Computed values

compound & space group & method & result \\
\hline
monoclinic Tl$_{3}$NaRb$_{2}$Cl$_{6}$ & C2/m, no. 12 & r²SCAN+rVV10 & quadrupole coupling size (Na) 1.25 MHz; highest NQR line (Na) 0.635 MHz \\
tetragonal In$_{2}$Se$_{2}$S & I4$_{1}$md, no. 109 & r²SCAN+rVV10 & mean electron effective mass 0.26 electron masses \\